DFT (r2SCAN) run on PtNiGeSi (Pmc21), (010) surface, 6.0 Å film finished: surface energy = 1.89 J/m²